the reaction CH3C(C)CC(CH3)CHO* + O* → CH3C(C)CC(CH3)CO* + OH* on Ru(10-11) | RPBE//rev-vdW-DF2 (remark: not checked against measurements) | ΔE of reaction with adsorbates at infinite separation 0.09 eV
methylated a-SiO2 slab modeling SiOCH, bearing 2.8 Si-CH3 groups and 1.4 OH groups per nm², reaction [C4H9O3P]H* + MoO2Cl2 → [C4H9O3P]MoO2Cl* + HCl at a full inhibitor layer of butylphosphonic acid (bound by BuPO3H2 + OH* → PC4H10O3* + H2O; 0.7 per nm²), 1.45 nm² cell, gas at 10 Pa | transition-state theory on r2SCAN+rVV10 (remark: not checked against measurements; from a constrained structure, not a true saddle; one patch of a glass that a learned potential made; the constraint may raise the top; the slab may have a lower form; with estimated vibrations) | k_B T² d ln k/dT for the reaction from the adsorbed state at 400 °C 0.62 eV | log10 of the prefactor of the reaction from the adsorbed state in s⁻¹ at 400 °C 13.2 | log10[k(400 °C)/s⁻¹] for the adsorbed precursor state reacting 8.6 | log10 of the reaction probability per impingement at T = 400 °C -2.9
Σ13 (111) twist grain boundary in fcc Ir | DFT-r2SCAN | minimum Ir–Ir separation 2.54 angstrom
NF3 on the bare AlN(10-10) surface, coverage 1.08 per nm², reacted: split into N (on N) and 3 × F (on Al), 3 F-N bonds opened | RPBE-D3//r2SCAN+rVV10 (remark: not checked against measurements; other products may be lower) | reactive adsorption energy relative to the gas-phase molecule (negative = exothermic) -10.22 eV
amorphous In-Ga-Zn oxide (In:Ga:Zn = 2:2:1), O atom (bonded to 2 In, 1 Ga and 1 Zn; 2.81 Å from the defect) at interstitial H (charge -1; as a hydroxyl; nearest metals Zn at 2.3 Å, Zn at 2.4 Å, Ga at 2.7 Å, Zn at 2.7 Å and Ga at 2.7 Å) | HSE06 on r2SCAN geometries (remark: such values missed their lab check; a learned potential made the glass; the structure isn't a minimum in HSE06; metals trap two of the electrons, and in HSE06 such forms are almost never as stable as charge +1) | oxygen-17 quadrupolar coupling C_Q -1.74 MHz
pristine α-Al2O3(0001), In atom (in CH3In; bonded to C, and to 3 O of the surface) of reacted InMe3 (split into CH3In (on O) and 2 × CH3 (on Al)), coverage 0.73 per nm² | r2SCAN on r2SCAN+rVV10 geometries (remark: other products may be lower) | ground-state partial charge on In from Bader analysis 1.61 e | Bader charge on In in the core-hole state, including the charge of the hole 2.00 e | core-hole-induced increase in the adsorbate's Bader electron count (overestimates CT) 0.28
clean Mo(110), reaction MoO2Cl2 → MoO2Cl* + Cl* at a full inhibitor layer of 1,2,4-triazole (bound by triazole → C2H3N3*; 2.6 per nm²), 1.54 nm² cell, gas at 10 Pa | transition-state theory on r2SCAN+rVV10 (remark: not checked against measurements; the product can fall back, so it assumes a further step that takes 1 s; with estimated vibrations) | lg(r_net / s⁻¹) per site, competing pathways excluded, T = 250 °C -0.3 | lg(r_net / s⁻¹) per site, competing pathways excluded, T = 400 °C 1.1 | lg(r_net / s⁻¹) per site, competing pathways excluded, T = 550 °C 0.9
SiC (P63mc), Sn on Si's site at the single Shockley stacking fault (3,1) on (0001), 4H polytype, Zhdanov numbers counted towards the Si face, charge 0 | r2SCAN (VASP) | tin Bader net charge at the nearest site to the fault plane 1.5 e | closest tin–carbon contact at the position nearest the plane of the fault 2.085 angstrom | distance of the Sn atom from its nominal position when occupying the site nearest the fault plane 0.00 angstrom | Bader charge of Sn far from the fault 1.5 e | shortest Sn–C bond length far from the fault 2.087 angstrom | Sn off-site displacement (far from the fault plane) 0.00 angstrom
V_O near the Si4O5N2/Si(001) interface, 0.6 Å into the amorphous Si4O5N2 from interface 1, at a site bonded to 2 Si | DFT-HSE06 (remark: one site in one model; one charge is only metastable; this method missed its lab check) | mass-weighted distortion ΔQ (+2/0) 9.7 amu^½ Å
electron-induced dipolar dissociation of gaseous ZrCl3 into Cl⁻ and ZrCl2⁺ | B2GP-PLYP-D3(BJ)//ωB97X-D3(BJ) (remark: not checked against measurements) | minimum energy thermochemically required for the reaction at 0 K 9.01 eV
aqueous cleavage of the Si-H bond of Si(SiH3)(NH2)(OH)-H (a cluster model of silicon with nitrogen) by HF, 3 further explicit waters, etchant at 1 mol/L, associative path | ωB97M-V/C-PCM//B3LYP-D4 (remark: this method missed its lab check) | ΔG(separated reactants → reactant complex) at 25 °C 11.9 kJ/mol | Gibbs energy of the first transition state relative to the separated reactants (Si-F forms and Si-O forms, 25 °C) 48.8 kJ/mol | free energy ΔG of the reaction intermediate referenced to infinitely separated reactants (adduct, 25 °C) 4.7 kJ/mol | G(TS2) − G(separated reactants) for Si–H cleavage with 3 H transfers at 25 °C 65.3 kJ/mol | product-complex free energy at 25 °C, referenced to the free reactants -122.7 kJ/mol
Be/Ti co-substituted wurtzite AlN with cation-site fractions of 12.5% Be and 12.5% Ti, stress-free, one quasi-random Al36Be6Ti6N48 cell | DFT-HSE06 | open-circuit LA velocity along c, v_L^D 9.84 km/s
the reactant complex of the gas-phase reaction RuCp2 + C6H5OH → Ru(OC6H5)Cp + CpH, singlet; second reactant: a molecular model of a phenolic hydroxyl; surface modeled: an oxidised carbon mask, or a resist | ωB97M-V//ωB97X-D3(BJ) (remark: not checked against measurements) | enthalpy relative to the separated reactants at 298 K -32.6 kJ/mol
amorphous Ga2O3 (a-Ga2O3), O atom (bonded to 3 Ga; 2.56 Å from the defect) at an O vacancy holding two H (charge +2; as one H on metal and a hydroxyl; the missing O was bonded to 3 Ga; nearest metals Ga at 1.8 Å, Ga at 1.9 Å, Ga at 2.4 Å, Ga at 3.1 Å and Ga at 3.5 Å) | HSE06 on r2SCAN geometries (remark: such values missed their lab check; a learned potential made the glass) | oxygen-17 quadrupolar coupling C_Q 6.88 MHz
surface-bound HF on (10-11)-oriented hexagonal MoSi2 with silicon termination | detailed balance with unit sticking on optB88-vdW//rev-vdW-DF2 (remark: the same calculation in rev-vdW-DF2 missed its lab check on binding energies) | log₁₀ of the desorption rate coefficient in s⁻¹ at 200 °C 11.3 | log₁₀ of the desorption rate coefficient in s⁻¹ at 300 °C 11.7 | log₁₀ of the desorption rate coefficient in s⁻¹ at 400 °C 11.9
isolated neutral Pd–La diatomic system, lowest electronic state found, classical scattering by the repulsive part of the potential, by centre-of-mass energy | scalar-relativistic ωB97M-V (remark: not checked against measurements) | elastic momentum-transfer cross section Q_m at 100 eV 5.08 Å² | elastic momentum-transfer cross section Q_m at 300 eV 3.44 Å² | elastic momentum-transfer cross section Q_m at 1000 eV 2.01 Å² | elastic momentum-transfer cross section Q_m at 3000 eV 1.09 Å²